- amorphous Ga-Zn oxide (Ga:Zn = 1:5), Zn atom (neighbours O at 1.93, 1.95 and 1.98 Å; H at 1.67 Å; nearest metal Zn at 2.55 Å; 1.67 Å from the defect) at an O vacancy holding one H (charge +1; as H on metal; the missing O was bonded to 5 Zn; nearest metals Zn at 2.1 Å, Zn at 2.1 Å, Zn at 2.4 Å, Zn at 2.4 Å and Zn at 2.8 Å): LAK ΔSCF on r2SCAN geometries (remark: not checked against measurements; a learned potential made the glass; without the cell's charged background, about 0.2 eV higher per unit of positive charge) core-electron binding energy shift ΔCEBE of Zn 2p from the Zn mean in the defect-free film 0.45 eV
- a-InZnO (In:Zn = 1:2), Zn atom (neighbours O at 1.92, 1.94, 1.98 and 2.05 Å; nearest metal Zn at 2.96 Å; 3.49 Å from the defect) at interstitial H (charge +1; as a hydroxyl; nearest metals Zn at 2.5 Å, In at 2.6 Å, Zn at 2.6 Å, Zn at 2.6 Å and In at 3.0 Å): LAK ΔSCF on r2SCAN geometries (remark: not checked against measurements; a learned potential made the glass; includes a lasting rearrangement of the glass; without the cell's charged background, about 0.2 eV higher per unit of positive charge) core-electron binding energy shift ΔCEBE of Zn 2p from the Zn mean in the defect-free film -0.24 eV
- amorphous oxide with a metal composition of In:Ga:Zn = 1:3:2, Zn atom (neighbours O at 1.91, 1.93 and 2.02 Å; H at 1.82 Å; nearest metal Zn at 3.00 Å; 1.82 Å from the defect) at interstitial H (charge -1; as H on metal; nearest metals Zn at 1.8 Å, In at 2.0 Å, Zn at 2.0 Å, Ga at 3.1 Å and Zn at 3.6 Å): LAK ΔSCF on r2SCAN geometries (remark: not checked against measurements; a learned potential made the glass; usually not the lowest form at this charge; includes a lasting rearrangement of the glass; without the cell's charged background, about 0.2 eV higher per unit of positive charge) core-electron binding energy shift ΔCEBE of Zn 2p from the Zn mean in the defect-free film 0.05 eV
- a-GaZnO (Ga:Zn = 1:1), Zn atom (with a share of the trapped electrons; neighbours O at 1.96, 2.01 and 2.21 Å; nearest metal Ga at 2.38 Å; 1.82 Å from the defect) at an O vacancy with one H 4.0 Å away (charge -1; as H on metal; the missing O was bonded to 2 Ga and 2 Zn; the metals nearest to the vacant site are Ga at 1.3 Å, Zn at 1.8 Å, Zn at 2.1 Å, Zn at 3.2 Å and Zn at 3.4 Å): HSE06 ΔSCF on r2SCAN geometries (remark: not checked against measurements; a learned potential made the glass; metals trap two of the electrons; without the cell's charged background, about 0.2 eV higher per unit of positive charge) core-electron binding energy shift ΔCEBE of Zn 2p from the Zn mean in the defect-free film -0.55 eV
- a-InZnO (In:Zn = 1:5), Zn atom (with a share of the trapped electrons; neighbours O at 1.91 and 1.99 Å; nearest metal Zn at 2.43 Å; 1.3 Å from the defect) at an O vacancy (charge 0; the missing O was bonded to 1 In and 3 Zn; nearest metals Zn at 1.3 Å, Zn at 1.5 Å, Zn at 2.1 Å, In at 2.6 Å and In at 3.4 Å): LAK ΔSCF on r2SCAN geometries (remark: not checked against measurements; a learned potential made the glass; includes a lasting rearrangement of the glass) core-electron binding energy shift ΔCEBE of Zn 2p from the Zn mean in the defect-free film 0.38 eV
- amorphous oxide with a metal composition of In:Ga:Zn = 2:1:2, Zn atom (neighbours O at 1.91, 1.97, 2.00 and 2.07 Å; nearest metal Zn at 2.92 Å; 2.37 Å from the defect) at interstitial H (charge +1; as a hydroxyl; nearest metals Zn at 2.4 Å, Zn at 2.4 Å, In at 2.5 Å, In at 2.6 Å and Ga at 2.7 Å): LAK ΔSCF on r2SCAN geometries (remark: not checked against measurements; a learned potential made the glass; without the cell's charged background, about 0.2 eV higher per unit of positive charge) core-electron binding energy shift ΔCEBE of Zn 2p from the Zn mean in the defect-free film 0.53 eV
- amorphous oxide with a metal composition of In:Ga:Zn = 5:1:6, Zn atom (neighbours O at 1.97, 2.01 and 2.01 Å; H at 1.66 Å; nearest metal Zn at 2.85 Å; 1.66 Å from the defect) at an O vacancy holding two H (charge 0; as two H on metals; the missing O was bonded to 4 Zn; nearest metals Zn at 1.9 Å, Zn at 1.9 Å, Zn at 1.9 Å, Zn at 2.2 Å and Ga at 3.5 Å): r2SCAN ΔSCF (remark: not checked against measurements; a learned potential made the glass) core-electron binding energy shift ΔCEBE of Zn 2p from the Zn mean in the defect-free film 0.37 eV
- amorphous oxide with a metal composition of In:Ga:Zn = 1:2:1, Zn atom (neighbours O at 1.97, 1.97, 2.03 and 2.07 Å; nearest metal Ga at 2.78 Å; 2.9 Å from the defect) at interstitial H (charge +1; as a hydroxyl; nearest metals Ga at 2.5 Å, Ga at 2.5 Å, Zn at 2.9 Å, In at 3.0 Å and In at 3.9 Å): HSE06 ΔSCF on r2SCAN geometries (remark: not checked against measurements; a learned potential made the glass; without the cell's charged background, about 0.2 eV higher per unit of positive charge) core-electron binding energy shift ΔCEBE of Zn 2p from the Zn mean in the defect-free film 0.41 eV
- amorphous oxide with a metal composition of In:Ga:Zn = 1:1:4, Zn atom (neighbours O at 1.93, 1.94 and 2.05 Å; H at 1.86 Å; nearest metal Zn at 2.91 Å; 1.86 Å from the defect) at an O vacancy holding one H (charge +1; as H on metal; the missing O was bonded to 2 In and 2 Zn; nearest metals In at 1.9 Å, Zn at 2.0 Å, Zn at 2.2 Å, In at 3.0 Å and Ga at 3.0 Å): HSE06 ΔSCF on r2SCAN geometries (remark: not checked against measurements; a learned potential made the glass; without the cell's charged background, about 0.2 eV higher per unit of positive charge) core-electron binding energy shift ΔCEBE of Zn 2p from the Zn mean in the defect-free film 0.84 eV
- a-InZnO (In:Zn = 2:1), Zn atom (neighbours O at 1.97, 2.00 and 2.03 Å; H at 1.64 Å; nearest metal Zn at 2.97 Å; 1.64 Å from the defect) at interstitial H (charge -1; as H on metal; nearest metals Zn at 1.6 Å, Zn at 1.8 Å, Zn at 2.9 Å, In at 2.9 Å and In at 3.1 Å): LAK ΔSCF on r2SCAN geometries (remark: not checked against measurements; a learned potential made the glass; usually not the lowest form at this charge; without the cell's charged background, about 0.2 eV higher per unit of positive charge) core-electron binding energy shift ΔCEBE of Zn 2p from the Zn mean in the defect-free film 0.35 eV
- a-GaZnO (Ga:Zn = 2:1), Zn atom (with a share of the trapped electrons; neighbours O at 1.99 and 2.04 Å; nearest metal Zn at 2.38 Å; 2.75 Å from the defect) at interstitial H (charge -1; as a hydroxyl; nearest metals Ga at 2.4 Å, Zn at 2.6 Å, Zn at 2.7 Å, Zn at 3.1 Å and Ga at 3.2 Å): LAK ΔSCF on r2SCAN geometries (remark: not checked against measurements; a learned potential made the glass; metals trap two of the electrons; without the cell's charged background, about 0.2 eV higher per unit of positive charge) core-electron binding energy shift ΔCEBE of Zn 2p from the Zn mean in the defect-free film 0.05 eV
- amorphous In-Ga-Zn oxide (In:Ga:Zn = 2:1:3), Zn atom (with a share of the trapped electrons; neighbours O at 2.01, 2.05 and 2.17 Å; nearest metal In at 2.77 Å; 4.71 Å from the defect) at interstitial H (charge -1; as a hydroxyl; nearest metals Zn at 2.2 Å, In at 2.4 Å, In at 2.6 Å, Zn at 2.7 Å and Zn at 2.8 Å): HSE06 ΔSCF on r2SCAN geometries (remark: not checked against measurements; a learned potential made the glass; it may ionize in a larger cell; metals trap two of the electrons, and in HSE06 such forms are almost never as stable as charge +1; without the cell's charged background, about 0.2 eV higher per unit of positive charge) core-electron binding energy shift ΔCEBE of Zn 2p from the Zn mean in the defect-free film -0.45 eV
- a-InZnO (In:Zn = 1:3), Zn atom (neighbours O at 1.94, 1.96 and 1.97 Å; H at 1.69 Å; nearest metal Zn at 2.66 Å; 1.69 Å from the defect) at an O vacancy holding two H (charge 0; as two H on metals; the missing O was bonded to 1 In and 3 Zn; nearest metals In at 2.0 Å, Zn at 2.1 Å, Zn at 2.1 Å, Zn at 2.3 Å and In at 3.3 Å): HSE06 ΔSCF on r2SCAN geometries (remark: not checked against measurements; a learned potential made the glass) core-electron binding energy shift ΔCEBE of Zn 2p from the Zn mean in the defect-free film -0.33 eV